Task: estimate the PBEsol result for Pt3SSe5 [P3m1] (+3% biaxial strain in the (0001) plane, other dimensions held).
Answer: electronic DOS in a window of about ±0.2 eV centered on the Fermi energy 0.231 states/eV per atom

Task: estimate the PBE result for CoGePtSi [Pm] (+1.5% biaxial strain in (001), no Poisson relaxation).
Answer: electronic DOS in a window of about ±0.2 eV centered on the Fermi energy 0.247 states/eV per atom, ΔE vs. the undeformed cell 7.436 meV per atom and average of the two in-plane principal stresses (tension taken as positive) 5.442 GPa

Q: What does PBE+rVV10L give for Se₄TaV [P6̄m2] ((0001)-plane biaxial strain: +1.6%)?
A: The electronic DOS in a window of about ±0.2 eV centered on the Fermi energy is 0.658 states/eV per atom, the spin polarisation near the Fermi level is -25.81 % and the maximum site-projected spin moment is 0.896 Bohr magnetons.

Q: What does PBEsol give for La₂MoN₂O₂ [P6̄m2] (under 20 GPa) (remark: doubtful)?
A: The electronic DOS in a window of about ±0.2 eV centered on the Fermi energy is 0.356 states/eV per atom, the spin polarisation near the Fermi level is -11.91 % and the maximum site-projected spin moment is 0.775 Bohr magnetons.

Task: estimate the SCAN result for Bi₄CZr₄ [I4/mmm].
Answer: electronic DOS in a window of about ±0.2 eV centered on the Fermi energy 0.816 states/eV per atom

Q: What does PBEsol give for MgFeO2 [R-3m] (+1.6% biaxial strain in the (0001) plane)?
A: The electronic DOS in a window of about ±0.2 eV centered on the Fermi energy is 0.441 states/eV per atom, the average vF is 2.127 10⁵ m/s, the spin polarisation near the Fermi level is -100 %, the maximum site-projected spin moment is 3.485 Bohr magnetons, the ΔE vs. the undeformed cell is 4.095 meV per atom and the average of the two in-plane principal stresses (tension taken as positive) is 4.611 GPa.

Task: estimate the PBE result for GeLi₃ [Fm3̄m].
Answer: electronic DOS in a window of about ±0.2 eV centered on the Fermi energy 0.334 states/eV per atom and average vF 7.522 10⁵ m/s

Q: What does PBE give for CWZr₂ [P6₃/mmc]?
A: The electronic DOS in a window of about ±0.2 eV centered on the Fermi energy is 0.889 states/eV per atom.